DFT results

With r²SCAN, we obtain for a neutral vacant Ir site (Va_Ir) in IrV3 (Fm-3m, No. 225) (vanadium-rich, 32 atoms/cell) a defect formation enthalpy ΔH_f of 2.84 eV.
Calculations on Mo5Ta(11-20) (P-3m1, No. 164) (slab thickness = 8.9 Å) with HSE06 (remark: doubtful) yield a N(E) within ~0.2 eV of E_F of 0.535 states/eV per atom.
Calculations on ordered Mg0.25Zn0.75Rh(11-20) (R-3m, No. 166) (slab thickness = 6.4 Å) with r²SCAN yield an E_vac − E_F of 4.68 eV.
Calculations on NiPt2Si4 (R-3m, No. 166) with BEEF-vdW yield a N(E) within ~0.4 eV of E_F of 0.372 states/eV per atom.
With GGA-PBEsol, we obtain for Gd2B3C2(010) (Cmmm, No. 65) (slab thickness = 20.5 Å) a net magnetic moment μ of 2.02 μ_B/atom.
With GGA-PBEsol, we obtain for CoPrGe3(100) (I4mm, No. 107) (slab thickness = 6.4 Å) an E_vac − E_F of 4.11 eV.
Calculations on the (100) surface of UFeAs2 (P4/nmm) (5.9 Å film) with GGA-PBEsol yield an average nearest-neighbor distance of 2.519 Å, an extent of the slab's atomic coordinates along the surface normal of 4.217 Å and a shortest interatomic distance d_min of 2.284 Å.
Calculations on Ga2Ru8TaZr5 (P2/m, No. 10) with HSE06 (remark: doubtful: it includes the strain energy of another functional's geometry) yield a formation energy referenced to the R-3m phases of Zr3Ru4Ga and Ta3Ru4Ga of -46.55 meV per atom.
Calculations on P substituting for S (site 1 of 3) in Ga4TeS3 (Cm) (1 in 12) with rVV10 yield a calculated largest energy gap near the Fermi level of 0.408 eV and a calculated energy gap between occupied and unoccupied states of 0.000 eV.
With HISS, we obtain for ZnCuLaMg(110) (F-43m, No. 216) (slab thickness = 4.9 Å) a N(E) within ~0.2 eV of E_F of 0.289 states/eV per atom.
Calculations on a neutral vacant S site (Vac_S) (site 1 of 4) in Ca2GeS4 (P2_1, No. 4) (periodic cell with 28 atoms) with rVV10 yield a calculated largest energy gap near the Fermi level of 2.037 eV and a calculated energy gap between occupied and unoccupied states of 2.037 eV.
With GGA-PBEsol, we obtain for a neutral vacant Mg site (Vac_Mg) in Zn9Mg2Ca (C2/m, No. 12) (vs. pure elements, 36 atoms/cell) a defect formation enthalpy ΔH_f of 1.41 eV.
With HSE06, we obtain for GaCuLa (P-62m, No. 189) (remark: doubtful: it includes the strain energy of another functional's geometry) an enthalpy of formation of -0.47 eV/atom.
With GGA-PBEsol, we obtain for Co2Sr3O4Cl2(101) (I4/mmm, No. 139) (slab thickness = 3.8 Å) a net magnetic moment μ of 0.55 μ_B/atom.
Calculations on Co8Fe (I4/mmm, No. 139) with PET-OMat-S (machine-learned potential) yield a B_0 of 174 GPa.
With HSE06, we obtain for a neutral Ca interstitial (Ca_i) in CaSr2P4 (Cc, No. 9) (vs. pure elements, 28 atoms/cell) (remark: doubtful: it includes the strain energy of another functional's geometry) a defect formation enthalpy ΔH_f of 1.53 eV.